When rhombohedral Be₂F₈KV [R3̄] is calculated with DFT-HSE06, the computed smallest direct gap is 3.82 eV.

When AgIrTeO6 [P-31c] is calculated with DFT-r2SCAN, the magnitude of the O quadrupole coupling constant is 6.61 MHz and the highest pure quadrupole resonance frequency of oxygen is 1.86 MHz.

When Pb2VO(AsO4)2 [P21/c] is calculated with DFT-HSE06, the max abs(m) in V atomic spheres is 0.73 Bohr magnetons.

When trigonal Ac₂FNO [P3m1] is calculated with DFT-r2SCAN, the effective mass of electrons is 0.35 m_e.

When orthorhombic Ga₉Ru₂Y₃ [Immm] is calculated with DFT-r2SCAN, the interband contribution to ε2 at 0.5 eV is 58, the interband contribution to ε2 at 0.75 eV is 35, the interband contribution to ε2 at 1 eV is 30, the interband contribution to ε2 at 1.25 eV is 23, the interband contribution to ε2 at 1.5 eV is 26 and the interband contribution to ε2 at 2 eV is 26.

We ran DFT-r2SCAN on tetragonal PdPt₉Sb₂ [P4/mmm] and found that its DOS(EF) (with SOC) is 0.72 per eV per atom.

We ran DFT-r2SCAN on orthorhombic FO₂Tc [Imma] and found that its EFG Vzz (Tc) is -13.6 ×10²¹ V/m², its Tc-site field-gradient asymmetry parameter is 0.11, its magnitude of the Tc quadrupole coupling constant is 42.6 MHz, its highest pure quadrupole resonance frequency of technetium is 7.08 MHz, its EFG Vzz (F) is 15.6 ×10²¹ V/m² and its F-site field-gradient asymmetry parameter is 0.06.

When tetragonal Ba₂Ge₄Pt₃Rh [P4̄m2] is calculated with DFT-r2SCAN, the enthalpy of formation is -0.79 eV per atom.

Experiment gives YBiTe3 (Bi2Te2S type, R-3m) a density of 6.78 g/cm³ (directly measured density). We ran r2SCAN+rVV10 on YBiTe3 [P21/m] and found that its elastic shear modulus is 15.3 GPa, its Young's modulus is 38.8 GPa, its Poisson's coefficient ν is 0.27, its ρ is 6.29 g cm⁻³, its hydrostatic bulk modulus is 27.5 GPa and its Ranganathan–Ostoja-Starzewski anisotropy index is 0.43.

When tetragonal AgKLiPS₄ [I4̄] is calculated with DFT-r2SCAN, the enthalpy of formation is -0.87 eV per atom.

We ran DFT-r2SCAN on ScMg3 [P4/mmm] and found that its real permittivity ε′ at 633 nm is -5.2 and its imaginary part of the dielectric function at 633 nm is 15.

When ZrFeAs [Pnma] is calculated with DFT-r2SCAN, the ħω_p is 2.02 eV, the root mean square (RMS) electron velocity on the Fermi surface is 2.79 ×10⁵ m/s, the product of resistivity and mean free path is 35.4 ×10⁻¹⁶ Ω m², the plasma frequency along the direction where it is lowest is 1.93 eV, the largest intraband plasma frequency is 2.14 eV and the ρλ product along the best axis is 31.6 ×10⁻¹⁶ Ω m².

We ran DFT-r2SCAN on rhombohedral Br₃Cl₃Li₈O [R3̄m] and found that its m*_DOS (electrons) is 0.54 m_e, its Nc at 300 K is 9.9e+18 cm^-3, its CB1–CB2 separation is 1.26 eV, its mh* is 1.7 m_e, its m*_DOS,h is 3.9 m_e and its effective DOS Nv (T = 300 K) is 1.9e+20 cm^-3.

When Sr2Pd6GaSi [C2/m] is calculated with DFT-r2SCAN, the interband contribution to ε2 at 3 eV is 10 and the interband contribution to ε2 at 5 eV is 3.9.

When orthorhombic Ni₄RuZn₅ [Pmmm] is calculated with DFT-r2SCAN, the elastic modulus c44 is 128 GPa, the elastic modulus c55 is 95.3 GPa and the elastic modulus c66 is 121 GPa.

When tetragonal Ag₄Al₃GaSr₂ [P4̄m2] is calculated with DFT-r2SCAN, the L* is 89, the colour parameter a* is -2, the b* is 6 and the C* is 7.